Compound	Space group	Case	Method	Remark	Result
rhombohedral NbSi$_{4}$C$_{5}$	R3m	neutral Si-on-Nb antisite defect (SiNb), pure-element reservoirs, 40-atom supercell	PET-MAD-S 1.6 (machine-learned potential)	-	formation energy -0.10 eV
CaPdMnGe2	I-4m2	(100) surface, 4.1 Å film	r2SCAN	-	surface energy 1.13 J/m²
SrCaSCl2	P2/m	-	r2SCAN+D4	-	mean electronic relative permittivity 3.152; long-wavelength refractive index (mean over directions) 1.775
monoclinic ordered Mg$_{0.5}$Zn$_{0.5}$Te$_{0.125}$Se$_{0.875}$	Pm	-	r2SCAN	-	hole mass (harmonic mean over directions) 0.472 m_e; energy of mixing from MgZnTe2 and MgZnSe2 in the Pm structure -3.519 meV/atom
trigonal Au$_{2}$Ag$_{7}$	P$\bar{3}$1m	Ni substitutional on Au (NiAu), 25% Ni doping	MGGAC	-	density of states within about 0.4 eV of the Fermi level 0.346 states/eV per atom
monoclinic Hg$_{3}$Zn$_{3}$SeTe$_{5}$	Pm	Au substitutional on Hg (AuHg) (site 3 of 3), 1 out of 6	HSE06	doubtful	net spin moment of the cell 0.000 μB; largest spin moment on one atom 0.000 μB
monoclinic Zr$_{2}$TiS$_{3}$Se$_{3}$	Cm	-	PET-OMat-S+D3(BJ) (machine-learned potential)	-	bulk modulus 38 GPa
orthorhombic Nb$_{3}$V$_{5}$	Cmmm	(010) surface, 11.1 Å thick	HSE06	doubtful: it includes the strain energy of another functional's geometry	surface energy 2.55 J/m²
orthorhombic Sr$_{2}$Ga$_{3}$	Cmcm	-	r2SCAN+SOC	-	formation energy -0.56 eV per atom
trigonal SrLaAg$_{2}$Ge$_{2}$	P$\bar{3}$m1	neutral Sr vacancy defect (VSr), calculated in a cell of 24 atoms	BEEF-vdW	-	density of states within about 0.4 eV of the Fermi level 0.733 states/eV per atom
tetragonal TiV$_{4}$Mo$_{3}$	P4/mmm	neutral Ti vacancy defect (Va$_\text{Ti}$), calculated in a cell of 32 atoms	HSE06	-	density of states within about 0.4 eV of the Fermi level 0.895 states/eV per atom
monoclinic Ti$_{3}$W$_{5}$	C2/m	neutral Ti-on-W antisite defect (TiW) (next to 4 Ti and 4 W), W-rich limit, 24-atom supercell	r2SCAN+SOC	-	formation energy 0.24 eV